DFT results

Formula & Symmetry & Case & Method & Remark & Result \\
\hline
AgBa$_{2}$Si & - & (11$\bar{2}$0) slab, around 9 Å in thickness, indices relative to the ordered structure's axes, outermost Ag exchanged for Zn & r²SCAN & - & workfunction 2.49 eV \\
Ti2Cr2Al7Ga5 & I-42m & - & TM & - & density of states N(E) averaged over approximately E$_{F}$ ± 0.4 eV 0.403 states/eV per atom; spin polarization near the Fermi level -7.16 %; maximum local spin moment 2.216 μ_B \\
Zn$_{2}$Pd$_{9}$Ta & P4/mmm, no. 123 & V$_{\mathrm{Pd}}^{×}$ center (site 1 of 4), supercell of 48 atoms & BEEF-vdW & - & density of states N(E) averaged over approximately E$_{F}$ ± 0.4 eV 0.702 states/eV per atom \\
L21-AlNi$_{2}$Ti(110) slab & - & slab thickness = 4.1 Å & r²SCAN & - & mean NN distance 2.393 angstrom; extent of the slab's atomic coordinates along the surface normal 2.131 angstrom; shortest interatomic distance 2.375 angstrom \\
ZrScSr$_{2}$O$_{6}$(010) slab & P2$_{1}$/c, no. 14 & slab thickness = 11.6 Å & HISS & doubtful: it includes the strain energy of another functional's geometry & surface energy 1.06 J m⁻² \\
NdH2O2Cl & P21/m & - & TASK & - & maximum local spin moment 2.875 μ_B \\
Au3Ag12Cu & P4/mmm & - & PBEsol+D3(BJ) & doubtful & density of states N(E) averaged over approximately E$_{F}$ ± 0.4 eV 0.294 states/eV per atom \\
CoRhV$_{6}$ & Pm$\bar{3}$, no. 200 & Ir$_{\mathrm{Co}}$ center, substitution level 1/4 & r2SCAN+rVV10 & - & density of states N(E) averaged over approximately E$_{F}$ ± 0.4 eV 0.887 states/eV per atom \\